Simulation summary

β-phase Si$_{3}$N$_{4}$ (0001) surface with areal densities of 6.0 NH$_{2}$/nm² and 6.0 NH/nm², band of the N-H stretch of NH bonded to two Si (one mode per cell) at the reacting site after the step N-H* + HfCl4 → N-HfCl3* + HCl, 1.5 nm² surface cell; rev-vdW-DF2 (remark: not checked against measurements; the product may have lower forms); infrared intensity (per cell, field normal to the surface) 2.1 km/mol
monoclinic HfO$_{2}$(001) after amination, bearing bridging NH$_{2}$ at 3.8 nm⁻² and bridging OH at 3.8 nm⁻², band of the antisymmetric Si-C stretch of CH3 bonded to Si (mixed with the rock of CH3 bonded to Si; 2 modes per cell) at the reacting site after the step N-H* + SiMe3(NMe2) → N-SiMe3* + HNMe2, 1.1 nm² surface cell; PBEsol (remark: not checked against measurements; the product may have lower forms); infrared intensity (per cell, field normal to the surface) 0.0 km/mol
otherwise hydrogen-terminated Si(111) surface, band of the twist of SiH2 bonded to Cl and Si (one mode per cell) at the reacting site after the step SiH2Cl2(g) → SiH2Cl* + Cl* (at two neighbouring top atoms (bare Si and bare Si)), 1.2 nm² surface cell; PBEsol (remark: not checked against measurements; the product may have lower forms; rough, from few k-points); infrared intensity (per cell, summed over both in-plane directions) 16 km/mol
GaN(0001), with three Cl for every four top Ga atoms, band of the Ga-Cl stretch of Cl bonded to Ga (3 modes per cell), 1.0 nm² surface cell; PBEsol (remark: not checked against measurements; the slab has an unscreened polarization field; less sure, as it couples to atoms that were held; rough, from few k-points); infrared intensity (per cell, summed over both in-plane directions) 16 km/mol
clean (0001) surface of ruthenium, band of the bend of CH bonded to two C and Ru (mixed with the bend of CH bonded to two C; skeletal bend at CH bonded to two C and Ru; the 5th highest in wavenumber of 6 such; 2 modes per cell) at the reacting site before the step C5H5* + H* → CpH (earlier: CpH dissociates at a bond to H), 1.0 nm² surface cell; PBEsol (remark: not checked against measurements); infrared intensity (per cell, field normal to the surface) 8.8 km/mol
clean (110) surface of molybdenum, band of the rock of CH3 bonded to N (the 2nd highest in wavenumber of 4 such; one mode per cell) at the reacting site after the step SiMe3(NMe2) → SiMe3* + NMe2*, 1.1 nm² surface cell; PBEsol (remark: not checked against measurements; the product may have lower forms); infrared intensity (per cell, field normal to the surface) 0.0 km/mol
hydroxylated m-ZrO$_{2}$(001) with 7.5 bridging OH/nm², band of the bend of OH bonded to two Zr (mixed with the antisymmetric Zr-O stretch of OH bonded to two Zr; the 3rd highest in wavenumber of 4 such; 4 modes per cell), 1.1 nm² surface cell; PBEsol (remark: not checked against measurements; less sure, as it couples to atoms that were held); infrared intensity (per cell, field normal to the surface) 24 km/mol
clean Si$_{0.75}$Ge$_{0.25}$(001)-(2×1) surface, band of the symmetric As-H stretch of AsH2 bonded to Si (one mode per cell) at the reacting site after the step AsH3(g) → AsH2* + H* (at the two atoms of one dimer (bare Si and bare Si)), 2.4 nm² surface cell; r2SCAN+rVV10 (remark: not checked against measurements; the product may have lower forms); infrared intensity (per cell, field normal to the surface) 0.3 km/mol
(101) surface of α-cristobalite SiO$_{2}$ with 4.9 Q³ silanols/nm², band of the scissor of CH2 bonded to C and N (mixed with the antisymmetric deformation of CH3 bonded to C; one mode per cell) at the reacting site before the step O-Hf(NEtMe)(OH)2* + H2O → O-Hf(OH)3* + HNEtMe (earlier: Hf(NEtMe)4 binds at O-H and loses NEtMe as HNEtMe, then H2O replaces the grafted group's NEtMe with OH, releasing HNEtMe (twice)), 1.6 nm² surface cell; rev-vdW-DF2 (remark: not checked against measurements); infrared intensity (per cell, field normal to the surface) 0.7 km/mol
amorphous InGaZnO4 with 6.9 OH per nm², band of the O-H stretch of OH bonded to two Ga (one mode per cell) at the reacting site after the step O-GaMe2* + H2O → O-GaMe(OH)* + CH4 (earlier: GaMe3 binds at O-H and loses Me as CH4), 1.2 nm² cell; PBEsol (remark: not checked against measurements; one small patch, and a learned potential made the glass; the product may have lower forms); infrared intensity (per cell, field normal to the surface) 11 km/mol
hydroxylated α-Al2O3(0001), with 15.3 bridging OH per nm², band of the bend of OH bonded to two Al (the 2nd highest in wavenumber of 4 such; 2 modes per cell) at the reacting site after the step O-H* + Si(nPr)Cl3 → O-Si(nPr)Cl2* + HCl, 1.4 nm² cell; PBEsol (remark: not checked against measurements; the product may have lower forms; less sure, as it couples to atoms that were held); infrared intensity (per cell, field normal to the surface) 36 km/mol
Ge(111), with one H on each top Ge atom, band of the antisymmetric C-H stretch of CH3 bonded to N (the lower in wavenumber of 2 such; 9 modes per cell) at the reacting site after the step Ge-H* + Hf(NMe2)4 → Ge-Hf(NMe2)3* + HNMe2, 1.2 nm² cell; r2SCAN+rVV10 (remark: not checked against measurements; the product may have lower forms); infrared intensity (per cell, field normal to the surface) 120 km/mol
saturated AlN(10$\bar{1}$0) with one Al–OH bond per topmost Al and one N–H bond per topmost N, band of the umbrella of CH3 bonded to Si (3 modes per cell) at the reacting site after the step O-H* + SiMe3(NMe2) → O-SiMe3* + HNMe2, 0.9 nm² surface cell; rev-vdW-DF2 (remark: not checked against measurements; the product may have lower forms); infrared intensity (per cell, field normal to the surface) 19 km/mol
clean (111) surface of rhodium, band of the skeletal bend at CH bonded to two C and Rh (mixed with the skeletal bend at Rh bonded to two C and 9 Rh; the highest in wavenumber of 3 such; one mode per cell) at the reacting site before the step C5H5* + H* → CpH (earlier: CpH dissociates at a bond to H), 1.0 nm² surface cell; r2SCAN+rVV10 (remark: not checked against measurements); infrared intensity (per cell, field normal to the surface) 0.0 km/mol
bare MgO(100), band of the rock of CH3 bonded to Si (the highest in wavenumber of 3 such; 2 modes per cell) at the reacting site after the step SiMe3(NMe2) → SiMe3* + NMe2*, 1.4 nm² cell; HSE06-D3(BJ) (remark: not checked against measurements; the product may have lower forms); infrared intensity (per cell, field normal to the surface) 110 km/mol
GaAs(110), with one OH on each top Ga and one H on each top As, band of the rock of CH3 bonded to Si (mixed with the antisymmetric Si-C stretch of CH3 bonded to Si; the 2nd highest in wavenumber of 3 such; 2 modes per cell) at the reacting site after the step O-H* + SiMe3(NMe2) → O-SiMe3* + HNMe2, 1.4 nm² cell; PBEsol (remark: not checked against measurements; the product may have lower forms); infrared intensity (per cell, field normal to the surface) 0.1 km/mol